First-principles data

Compound & Case & Theory & Remark & Imaginary wavenumber of N with the host held fixed, lowest of its three modes [cm⁻¹] & Frequency of the second-lowest of the three nitrogen vibrational modes with the host held fixed [cm⁻¹] & N vibrational frequency (frozen host, highest of three modes) [cm⁻¹] \\
\hline
an extra N atom in amorphous Ir45Ta55 & in one cell, at the highest saddle of the easiest endless path, with nearby atoms Ta 2.02, Ta 2.07, Ir 2.19, Ir 2.20, Ta 2.58 Å away & r2SCAN & a learned potential made the glass & 238 & 392 & 614 \\